Calculated properties

- SnCdS₂ (P4/mmm), +3% uniaxial strain along [100]: r2SCAN lattice constant c 5.601 Å, density 5.452 g/cm³, mean distance to the nearest neighbour 2.801 Å, shortest distance from Sn to its first shell of neighbours 2.801 Å, longest distance from Sn to its first shell of neighbours 2.835 Å, mean transverse strain -0.991 %
- In3GaAs4 (R3m): PET-OMAD-S (machine-learned potential) volume 26.9 Å³ per atom
- Nb₂CN (R3̄m): LAK (remark: doubtful: it includes the strain energy of another functional's geometry) energy relative to the Imma order -28.39 meV/atom
- Ru₂PAs (Pmc2₁): PBE volume 14.7 Å³ per atom
- Ru₂PtNi (C2/m): PBE density of states within about 0.2 eV of the Fermi level 1.497 states/eV per atom, mean Fermi velocity 2.993 10⁵ m/s
- Ga₃AlP₄ (Amm2), -2% biaxial strain in the (001) plane: PBE hole mass (harmonic mean over directions) 0.236 m_e, energy relative to the unstrained cell 7.272 meV/atom, mean in-plane stress, positive in tension -2.843 GPa
- TiMoCoAl (Pmmm): PBE (remark: without LO-TO splitting) highest zone-center phonon frequency 391 cm⁻¹
- PtWSe₄ (P3m1): rev-vdW-DF2 density 8.888 g/cm³, mean distance to the nearest neighbour 2.543 Å, lattice constant a 3.552 Å, lattice constant c 11.88 Å, mean distance from the W site to its 6 nearest neighbours 2.588 Å
- double perovskite Ba₂ZnOsO₆, at 3 GPa: WC density of states within about 0.2 eV of the Fermi level 0.483 states/eV per atom, spin polarisation near the Fermi level 75.23 %, largest spin moment on one atom 1.091 μB
- CsTaS₃ (P6₃mc), -2% biaxial strain in the (0001) plane: HSE06@PBE computed smallest direct gap 1.252 eV
- wurtzite silicon carbide, started as wurtzite: PBEsol energy relative to the R3m structure 3.20 meV/atom
- LiAlO₂ (lithium aluminum oxide) (R3m): optB88-vdW energy relative to the P3m1 structure -187.3 meV/atom